| Crystal | Case | Functional | Remark | Passivation reaction energy (negative if exothermic) exchanging atoms with H2 molecules and F2 molecules (Fermi level at mid-gap of amorphous InGaZnO4) [eV] | Passivation reaction energy (negative if exothermic) from HF (Fermi level at mid-gap of amorphous InGaZnO4) [eV] |
|---|---|---|---|---|---|
| O vacancy with extra H and F, near the a-Al2O3/a-InGaZnO4 interface | distance from interface 1 into the amorphous Al2O3: 5.1 Å | HISS | one site in one model; a nearby site is lower; a lower state of another sort isn't counted; a lower structure may be missing; not checked against measurements | -6.22 | -3.18 |